Formula & Symmetry & Theory & ΔH_mix relative to SiC (F-43m) and SnC (F-43m) [meV per atom] \\
\hline
SnSi2C3 & Imm2 & LDA & 43.09 \\